DFT results

Q: What does PET-OMAD-S (machine-learned potential) give for CdHg5S5Se (space group No. 156)?
A: The wavenumber of the lowest-lying optical phonon at the Brillouin zone centre (negative if imaginary) is 15.92 cm-1.